Computed values

HSE06 ΔSCF on r2SCAN+rVV10 geometries run on a-SiO2 (4.1 OH/nm²), C atom (in C8H26N4Zr; bonded to 3 H and N; one of 8 alike) of reacted Zr(NMe2)4 (turned into C8H26N4Zr (with H2 from the slab, on O)), coverage = 0.69/nm2 (remark: not checked against measurements; one small patch, and a learned potential made the glass; the surface is metastable, as it has a lower form; other products may be lower) finished: change in C 1s binding energy from that of C bonded to 3 H and N in tetrakis(dimethylamino)zirconium vapour = 0.41 eV